formula; case; method; remark; result
reaction Rh(C2H4)2(acac)* → Rh(C2H4)2* + acac* on Rh(211) precovered with 7.9 NH per nm²; 1.78 nm² cell, acac: acetylacetonate; harmonic transition-state theory on RPBE//rev-vdW-DF2; "may be too fast, as any rise to the separated fragments isn't counted; the reactant is unbound in this method, so this means little"; "log10(k1/s⁻¹), forward step, T = 200 °C -8.2; log10(k1/s⁻¹), forward step, T = 300 °C -4.5; log10(k1/s⁻¹), forward step, T = 400 °C -1.9"
Ir–ring bond cleavage in adsorbed Ir(cyclo[CCHCHCHCH]) on Ir(211), giving Ir* and cyclo[CCHCHCHCH]*; -; harmonic transition-state theory on r²SCAN+rVV10//rev-vdW-DF2; "the same calculation in rev-vdW-DF2 missed its lab check on barriers; an adsorbate's ring lies on the surface, and has nearly left its metal"; "log10(k1/s⁻¹), forward step, T = 200 °C -1.9; log10(k1/s⁻¹), forward step, T = 300 °C 0.7; log10(k1/s⁻¹), forward step, T = 400 °C 2.6"
reaction MoO2(acac)2* → MoO2(acac)* + acac* on Mo(321) precovered with 9.0 NH per nm²; 1.67 nm² cell, acac: acetylacetonate; harmonic transition-state theory on RPBE//rev-vdW-DF2; "the layer rearranges into a higher form than its reference, and a lower one may exist; the barrier may be far too high, as the path may not begin at the reactant's lowest pose; the surface itself rearranges; the search may have missed a lower arrangement of the layer; only an estimate, as no saddle converged; may be too fast, as any rise to the separated fragments isn't counted"; "log10(k1/s⁻¹), forward step, T = 200 °C -2.6; log10(k1/s⁻¹), forward step, T = 300 °C 0.2; log10(k1/s⁻¹), forward step, T = 400 °C 2.1"
the reaction C2H4* → CH2CH* + H* on Al-terminated NiAl(100); -; harmonic transition-state theory on r²SCAN+rVV10//rev-vdW-DF2; the same calculation in rev-vdW-DF2 missed its lab check on barriers; "log10(k1/s⁻¹), forward step, T = 200 °C 0.2; log10(k1/s⁻¹), forward step, T = 300 °C 2.4; log10(k1/s⁻¹), forward step, T = 400 °C 4.0; log10(k_rev/s⁻¹) at 300 °C, per site at unit coverages 1.8; log10 of the reactive sticking coefficient at 300 °C 0.0"
dissociation of adsorbed CH3OH into CH2OH* and H* on Ru(0001) bearing 1.3 2,3-dimethyl-1,3-butadiene per nm²; 1.59 nm² cell, dmbd: 2,3-dimethylbutadiene; harmonic transition-state theory on optB88-vdW//rev-vdW-DF2; the same calculation in rev-vdW-DF2 missed its lab check on clean surfaces' barriers; "log10(k1/s⁻¹), forward step, T = 200 °C 5.2; log10(k1/s⁻¹), forward step, T = 300 °C 6.4; log10(k1/s⁻¹), forward step, T = 400 °C 7.2; log10(k_rev/s⁻¹) at 300 °C, per site at unit coverages 5.9"
the reaction Al(acac)I* → Al(acac)* + I* on Al/Cu-terminated θ-CuAl2(101); acac: acetylacetonate; harmonic transition-state theory on optB88-vdW//rev-vdW-DF2; the same calculation in rev-vdW-DF2 missed its lab check on barriers; "log10(k1/s⁻¹), forward step, T = 200 °C 8.7; log10(k1/s⁻¹), forward step, T = 300 °C 9.7; log10(k1/s⁻¹), forward step, T = 400 °C 10.4; log10(k_rev/s⁻¹) at 300 °C, per site at unit coverages 13.1"
the reaction Ru(CH3C(CH2)CH3)Cl3* → RuCl3* + CH3C(CH2)CH3* on Al/Ru-terminated RuAl(110); -; harmonic transition-state theory on rev-vdW-DF2; "this method missed its lab check on barriers; the barrier may be far too high, as the path may not begin at the reactant's lowest pose"; "log10(k1/s⁻¹), forward step, T = 200 °C 9.4; log10(k1/s⁻¹), forward step, T = 300 °C 10.1; log10(k1/s⁻¹), forward step, T = 400 °C 10.7; log10(k_rev/s⁻¹) at 300 °C, per site at unit coverages 9.9"
the reaction Cu(iPr-amd)* → Cu* + iPr-amd* on Al/Cu-terminated η2-CuAl(001) (axes b < c < a); iPr-amd: N,N'-diisopropylacetamidinate; harmonic transition-state theory on r²SCAN+rVV10//rev-vdW-DF2; the same calculation in rev-vdW-DF2 missed its lab check on barriers; "log10(k1/s⁻¹), forward step, T = 200 °C 1.2; log10(k1/s⁻¹), forward step, T = 300 °C 3.2; log10(k1/s⁻¹), forward step, T = 400 °C 4.6; log10(k_rev/s⁻¹) at 300 °C, per site at unit coverages 3.1; log10 of the reactive sticking coefficient at 300 °C 0.0"
conversion of adsorbed Hf(CH3) and H into adsorbed Hf and CH4 on Si-terminated HfSi(210) (axes b < c < a); -; harmonic transition-state theory on RPBE//rev-vdW-DF2; "the saddle is only one stage's, and another may be higher; a lower minimum lies just before the saddle; DFT didn't follow the whole path"; "log10 of the forward rate constant in site⁻¹ s⁻¹ at 200 °C and unit coverages 7.3; log10 of the forward rate constant in site⁻¹ s⁻¹ at 300 °C and unit coverages 8.5; log10 of the forward rate constant in site⁻¹ s⁻¹ at 400 °C and unit coverages 9.3"
the reaction AlI3* → AlI2* + I* on Al/Ir-terminated IrAl(110) precovered with 7.8 Cl per nm²; 1.02 nm² cell; harmonic transition-state theory on r²SCAN+rVV10//rev-vdW-DF2; "the same calculation in rev-vdW-DF2 missed its lab check on clean surfaces' barriers; the layer rearranges into a higher form than its reference, and a lower one may exist; the barrier may be too high, as the path starts above the reactants' lowest state; the saddle is mainly another motion than the bond's breaking; may be too fast, as any rise to the separated fragments isn't counted"; "log10(k1/s⁻¹), forward step, T = 200 °C 8.0; log10(k1/s⁻¹), forward step, T = 300 °C 8.8; log10(k1/s⁻¹), forward step, T = 400 °C 9.3"
the reaction CCC* → C2* + C* on Co/Si-terminated CoSi2(110); -; harmonic transition-state theory on r²SCAN+rVV10//rev-vdW-DF2; the same calculation in rev-vdW-DF2 missed its lab check on barriers; "log10(k1/s⁻¹), forward step, T = 200 °C -6.7; log10(k1/s⁻¹), forward step, T = 300 °C -3.2; log10(k1/s⁻¹), forward step, T = 400 °C -0.8; log10(k_rev/s⁻¹) at 300 °C, per site at unit coverages -0.1"
the reaction SiH4* + Cl* → SiH3* + HCl* on Si-terminated Mo5Si3(110); -; harmonic transition-state theory on optB88-vdW//rev-vdW-DF2; "the same calculation in rev-vdW-DF2 missed its lab check on barriers; only an estimate, as no saddle converged"; "log10 of the forward rate constant in site⁻¹ s⁻¹ at 200 °C and unit coverages -8.7; log10 of the forward rate constant in site⁻¹ s⁻¹ at 300 °C and unit coverages -4.9; log10 of the forward rate constant in site⁻¹ s⁻¹ at 400 °C and unit coverages -2.2; log10(k_rev/s⁻¹) at 300 °C, per site at unit coverages 3.4"
reaction TiI4* + H* → TiI3* + HI* on Al-terminated γ-TiAl(110) precovered with 8.8 H per nm²; surface cell area 1.37 nm²; harmonic transition-state theory on rev-vdW-DF2; "this method missed its lab check on clean surfaces' barriers; the barrier may be too high, as the path starts above the reactants' lowest state; the layer rearranges into a higher form than its reference, and a lower one may exist; the path's real top is probably higher; only an estimate, as no saddle converged; may be too fast, as any rise to the separated fragments isn't counted"; "log10 of the forward rate constant in site⁻¹ s⁻¹ at 200 °C and unit coverages -13.9; log10 of the forward rate constant in site⁻¹ s⁻¹ at 300 °C and unit coverages -9.1; log10 of the forward rate constant in site⁻¹ s⁻¹ at 400 °C and unit coverages -5.7"
surface reaction Pt(CH2CHCH2)(ads) + H(ads) → Pt(ads) + CH3CHCH2(ads) on Pt(111); -; harmonic transition-state theory on r²SCAN+rVV10//rev-vdW-DF2; "the same calculation in rev-vdW-DF2 missed its lab check on barriers; the saddle is only one stage's, and another may be higher; DFT didn't follow the whole path"; "log10 of the forward rate constant in site⁻¹ s⁻¹ at 200 °C and unit coverages 1.7; log10 of the forward rate constant in site⁻¹ s⁻¹ at 300 °C and unit coverages 3.6; log10 of the forward rate constant in site⁻¹ s⁻¹ at 400 °C and unit coverages 4.9; log10(k_rev/s⁻¹) at 300 °C, per site at unit coverages 9.4"